half-Heusler NbRuSb [F-43m], (331) surface
functional: r2SCAN+rVV10
remark: may be polar
γ_surf: 2.4 J m-2

(1 1 1) antiperovskite CdNi₃N surface, no spin
functional: r2SCAN+rVV10
γ_surf: 2.0 J m-2

(101̄1) Ti₂CsSeS₃ surface [#166]
functional: DFT-PBE
γ_surf: 0.2 J m-2

(1 0 0) Y₆Ca₂S₇ surface [#225]
functional: r2SCAN+rVV10
γ_surf: 0.9 J m-2

(1 0 1) CaSi₂ surface [#141]
functional: DFT-r2SCAN
γ_surf: 0.8 J m-2

(101̄1) AlYF₆ surface [#148]
functional: r2SCAN+rVV10
γ_surf: 1.1 J m-2

(0 0 1) TlOs₂P₂ surface [#139], another cut
functional: r2SCAN+rVV10
γ_surf: 0.4 J m-2

(0 0 1) AlPdBa surface [#129]
functional: r2SCAN+rVV10
γ_surf: 0.3 J m-2

(0 1 0) Th₃Si₅Te surface [#40]
functional: r2SCAN+rVV10
γ_surf: 0.3 J m-2

HfRe [Pm-3m], (100) surface
functional: DFT-PBE
γ_surf: 2.7 J m-2

CsZn2As2 [I4/mmm], (001) surface, another cut
functional: r2SCAN+rVV10
γ_surf: 0.8 J m-2

(0001) Th₂Sb₂N surface [#164]
functional: DFT-r2SCAN
γ_surf: 0.1 J m-2

(0001) CuYTe₂ surface [#186]
functional: r2SCAN+rVV10
remark: may be polar
γ_surf: 0.4 J m-2

ZrNiH [Cmcm], (150) surface, no spin
functional: DFT-r2SCAN
γ_surf: 1.6 J m-2

(3 1 1) Ir₂Lu₅ surface [#15]
functional: DFT-r2SCAN
γ_surf: 1.3 J m-2

(101̄3) Al₄Pr₃Si₆ surface [#164]
functional: DFT-r2SCAN
γ_surf: 0.8 J m-2